First-principles data

PBEsol gives the KNa2VO4 (100) surface [I-42m] (11.5 Å slab) an ionization energy of 6.15 eV.
HISS predicts that the (100) surface of Ga2AsSb [Pmn21] (8.3 Å film) has an ionization energy of 5.37 eV.
HSE06 gives the MgLa2P2 (101) surface [P4/mbm] (10.6 Å slab) an ionization energy of 3.11 eV.
r2SCAN gives the Rb2In2As2O (010) surface [C2/m] (10.7 Å slab) an ionization energy of 4.09 eV.
HSEsol gives a freestanding sheet of LaHBr2 [P6_3/mmc] (1-layer) an ionization energy of 7.85 eV.
r2SCAN+D3(BJ) predicts that a sheet of Re2S3Se [P-1] (1 layer) has an ionization energy of 5.87 eV.
r2SCAN+D3(BJ) predicts that the (100) surface of BaAl2Te4 [P4/nbm] (16.9 Å film) has an ionization energy of 5.76 eV.
r2SCAN+D3(BJ) gives a sheet of As2SSe2 [R-3m] (1 layer) an ionization energy of 5.42 eV.
BLYP gives the (110) surface of SrPbSe2 [P4/mmm] (9.2 Å film) an ionization energy of 3.90 eV.
HSE06+D3 gives a freestanding sheet of TeAsI [P2_1/m] (N = 3 layers) an ionization energy of 5.78 eV.
PBEsol predicts that the AgAt (110) surface [F-43m] (11.7 Å slab) (remark: doubtful: the cells may differ in a second way, such as a distortion that only some of them made, so their differences needn't come from the stated change) has an ionization energy of 5.44 eV.
HSE06 predicts that the (11-20) surface of TaTi2O6 [P-31m] (5.0 Å film) has an ionization energy of 5.18 eV.
HISS predicts that the NaCd2InS4 (100) surface [I-42m] (12.1 Å slab) has an ionization energy of 6.93 eV.
r2SCAN predicts that the (10-10) surface of BaCoO2 [P3121] (6.6 Å film) has an ionization energy of 3.25 eV.
PBEsol predicts that the CsSrBr3 (11-20) surface [R3c] (12.5 Å slab) has an ionization energy of 6.52 eV.
LAK predicts that the Ge2Si3 (100) surface [C2/c] (8.7 Å slab, dangling bonds saturated with H) has an ionization energy of 5.24 eV.